PBEsol gives HfTiNbCu in #99 an electrical resistivity at 300 K of 37.5 micro-ohm cm.

r²SCAN+rVV10 gives Mg2CdIr9 in #44 a density of states N(E) averaged over approximately EF ± 0.4 eV of 0.563 states/eV per atom.

HSE06 gives Y3PtAl3Si2 in #189 a calculated energy band gap of 0.00 eV.

PBEsol predicts that Cs2SnCl2I2 in #139 ((100) in-plane biaxial strain of +1.6%) has a lowest zone-center optical phonon frequency (negative if imaginary) of 24.46 cm^-1.

r2SCAN gives ordered Ba0.5Ca0.5PtO3 in #38 a directionally averaged hole effective mass (harmonic mean) of 2.163 m0, a frequency of the highest optical mode at Γ in the computed cell of 672.7 cm^-1 and a mixing energy relative to CaPtO3 and BaPtO3 in the Cmcm structure of 33.14 meV/atom.

PBEsol predicts that Mg3Y6Cu2Ni in Cmmm (-0.5% biaxial strain in the (010) plane) has a lowest zone-center optical phonon frequency (negative if imaginary) of 62.94 cm^-1.

HSEsol gives In2GaTe2Se in #164 ((11-20) in-plane biaxial strain of -1.5%) a volume of 25.6 A^3/atom.

PET-MAD-S 1.6+D3(BJ) (machine-learned potential) gives KRbLiVTe4 in #82 a lowest zone-center optical phonon frequency (negative if imaginary) of 24.63 cm^-1.

vdW-DF3-opt1 predicts that C15 LaPt2 in #227 has a density of states N(E) averaged over approximately EF ± 0.2 eV of 0.395 states/eV per atom.

PBEsol gives KC2O2 in #12 a volume of 16.1 A^3/atom.

PBEsol predicts that CaZrPt2 in #123 has a C44 of 35.91 GPa, a Drude plasma energy ħω_p averaged over directions of 5.074 eV, an ab-plane unscreened plasma frequency of 5.335 eV, an intraband plasma energy for polarisation parallel to the c axis of 4.505 eV, an orientation-averaged ρλ product of 11.90 10⁻¹⁶ Ω m² and an ab-plane ρ × λ of 11.60 10⁻¹⁶ Ω m².

LDA gives PdSi in #221 (remark: without LO-TO splitting) a highest optical phonon frequency at Γ of 164 cm^-1.

When ZrNi2Al (Heusler, Fm-3m) is measured, the band gap is 0 eV (a metal, no gap). SCAN gives ZrNi2Al in P63/mmc a calculated energy band gap of 0.00 eV.

PET-OMat-S (machine-learned potential) predicts that Na3Sr3AsSb2 in #189 has a GH of 21.69 GPa, a Young's modulus E in the Hill approximation of 52.46 GPa, a C11 of 54.68 GPa, a C12 of 14.52 GPa, a C13 of 17.64 GPa and a C33 of 62.67 GPa.

HSE06 gives Au2CdI4 in P-42m (remark: without LO-TO splitting) a highest optical phonon frequency at Γ of 139 cm^-1.

N12 gives ZrPtNi4 in #216 (remark: without LO-TO splitting) a highest optical phonon frequency at Γ of 373 cm^-1.

PBEsol predicts that Ca3SbBrCl2 in P4/mmm has a me* of 0.37 m0.

PBEsol+SOC gives SmCu2Ge2 in #139 (remark: not the ground state) a density of states N(E) averaged over approximately EF ± 0.2 eV of 1.949 states/eV per atom, a max. atomic spin moment ms of 5.322 Bohr magnetons and a largest magnitude of the atomic orbital moment μL of 1.942 Bohr magnetons.

r2SCAN predicts that Cs2K3NaH4F2 in C2 (+1.5% biaxial strain in the (001) plane) has a lowest zone-center optical phonon frequency (negative if imaginary) of -42.81 cm^-1, a one-third of the trace of the high-frequency dielectric tensor of 2.466 and a directionally averaged long-wavelength refractive index of 1.570.

MACE-MPA-0 (machine-learned potential) gives Ta2P3 in #187 a C44 of 65.01 GPa, a Poisson's ratio (Hill) of 0.293, a longitudinal sound speed in the polycrystalline material of 5.060 km s⁻¹, a vt (polycrystal) of 2.737 km s⁻¹ and a θD from elastic constants of 357.2 K.

SevenNet-0 (machine-learned potential) predicts that SnSiC in #164 (uniaxial [1-100] strain of +1.5%) (remark: without LO-TO splitting) has a highest optical phonon frequency at Γ of 1214 cm^-1.

HSE06 gives ZrWS2Te2 in P3m1 (at 2 GPa) a calculated energy band gap of 0.00 eV.

r²SCAN+rVV10 gives HfZrS4 in P2/m a volume of 22.9 A^3/atom.

LDA gives NiCuTe in F-43m (at 10 GPa) (remark: without LO-TO splitting) a highest optical phonon frequency at Γ of 265 cm^-1.

r²SCAN+SOC gives Zr2PdCu3Al2 in #156 a volume of 15.8 A^3/atom.

PBEsol gives Sr3Ag2Mg2P4 in #164 (+2% biaxial (10-10) strain at constant perpendicular cell length) a lowest zone-center optical phonon frequency (negative if imaginary) of 51.85 cm^-1.

HSE06 predicts that KLi2Sb in #166 has a volume of 27.9 A^3/atom.

r2SCAN gives Ti2V2C3 in #139 an electrical resistivity at 300 K of 39.1 micro-ohm cm.

PBEsol+D3(BJ) gives Sr6AsN in #12 a calculated energy band gap of 0.00 eV.

HSE06 gives VW in #221 a volume of 14.3 A^3/atom.

RS-DDH gives Cs2TeO4 in #139 a calculated smallest valence-to-conduction band gap at the same k-point of 4.400 eV.

HSE06 predicts that ordered Mg0.5Hg0.5Te in #31 (at a pressure of 3 GPa) has a cell parameter a of 4.526 Å, a length of lattice vector b of 8.974 Å, a length of lattice vector c of 6.361 Å, a crystallographic density Dx of 6.172 g/cm3, a mean distance to the closest neighbouring atom of 2.744 Å and a minimum first-shell distance around Hg of 2.781 Å.